Calculated properties

According to PET-OMat-S (machine-learned potential), Hf2ZrTiO8 [Cm, #8] has a cell volume per atom of 13.7 A^3/atom.